- Ni7PtCu [Fmm2]: DFT-PBEsol DOS near E_F (about ±0.4 eV) 1.455 states/eV per atom, spin polarization near the Fermi level -61.36 %, largest local spin magnetic moment μ_spin 0.656 μ_B, mixing energy relative to Ni8Cu and Pt8Cu in the I4/mmm structure -17.60 meV atom⁻¹
- ST12 germanium, substitutional rhodium atom (site 2 of 2), 1 in 24: OFR2 (remark: doubtful: it includes the strain energy of another functional's geometry) substitution energy 0.99 eV